At the the study of adsorption in HSE06 (starting from r2SCAN's structures) level, a (102)-oriented surface of SrBePF [P4/nmm, tetragonal] shows a HSE06-calculated hydrogen adsorption energy ΔE_H of 1.18 eV. At the the study of adsorption in HSE06 (starting from r2SCAN's structures) level, a (112̄0)-oriented surface of ZnInAsTe [R3m, rhombohedral] shows a HSE06-calculated hydrogen adsorption energy ΔE_H of 0.50 eV. According to the study of adsorption in HSE06 (starting from r2SCAN+rVV10's structures), a (1110)-oriented surface of CdBe₄Te₅ [I4̄m2, tetragonal] (remark: at this coverage) has a HSE06-calculated hydrogen adsorption energy ΔE_H of 1.35 eV. According to the study of adsorption in HSE06 (starting from r2SCAN's structures), a (112̄1)-oriented surface of DyRhBi [P6̄2m, hexagonal] has a HSE06-calculated hydrogen adsorption energy ΔE_H of -0.63 eV. According to the study of adsorption in HSE06 (starting from r2SCAN+rVV10's structures), a (100)-oriented surface of Sr₂SnS₄ [Ama2, orthorhombic] (slab: large) has a HSE06-calculated hydrogen adsorption energy ΔE_H of 0.91 eV. At the the study of adsorption in HSE06 (starting from r2SCAN's structures) level, the (110) surface of NaAlTe2 [I-42d] shows a HSE06-calculated hydrogen adsorption energy ΔE_H of 0.90 eV. At the the study of adsorption in HSE06 (starting from r2SCAN+rVV10's structures) level, a (112̄0)-oriented surface of ordered MoTe₁.₅Se₀.₅ [P3m1, trigonal] shows a HSE06-calculated hydrogen adsorption energy ΔE_H of -0.34 eV. At the the study of adsorption in HSE06 (starting from r2SCAN's structures) level, a (112)-oriented surface of W₃B₂ [I4₁/amd, tetragonal] shows a HSE06-calculated hydrogen adsorption energy ΔE_H of -0.80 eV. According to the study of adsorption in HSE06 (starting from r2SCAN's structures), a (001)-oriented surface of TaNb₄B₆ [Amm2, orthorhombic] (remark: on one of two sides that nearly tie) has a HSE06-calculated hydrogen adsorption energy ΔE_H of -1.22 eV. According to the study of adsorption in HSE06 (starting from r2SCAN's structures), the (10-2) surface of Na5GeAs3 [P21/c] (remark: at this coverage) has a HSE06-calculated hydrogen adsorption energy ΔE_H of 0.74 eV and a HSE06 adsorption energy difference ΔE_H* − ΔE_S* of 1.55 eV. According to the study of adsorption in HSE06 (starting from r2SCAN's structures), a (110)-oriented surface of Ga₂SnTe [I4̄2d, tetragonal] (remark: at this coverage) has a HSE06-calculated hydrogen adsorption energy ΔE_H of 0.16 eV. At the the study of adsorption in HSE06 (starting from r2SCAN's structures) level, a (121)-oriented surface of orthorhombic ErCrO₃ shows a HSE06-calculated hydrogen adsorption energy ΔE_H of -0.90 eV. At the the study of adsorption in HSE06 (starting from r2SCAN's structures) level, a (102)-oriented surface of NaRh₄As₃ [P4/mmm, tetragonal] shows a HSE06-calculated hydrogen adsorption energy ΔE_H of -0.162 eV. According to the study of adsorption in HSE06 (starting from r2SCAN's structures), a (102)-oriented surface of stannite Cu₂ZnSiTe₄ (slab: large) (remark: at this coverage) has a HSE06-calculated hydrogen adsorption energy ΔE_H of -0.59 eV. At the the study of adsorption in HSE06 (starting from r2SCAN's structures) level, a (011)-oriented surface of MgCrO₄ [Cmcm, orthorhombic] shows a HSE06-calculated hydrogen adsorption energy ΔE_H of -1.01 eV. According to the study of adsorption in HSE06 (starting from r2SCAN's structures), the (0001) surface of TiNbC [P3m1] has a HSE06-calculated hydrogen adsorption energy ΔE_H of -1.434 eV.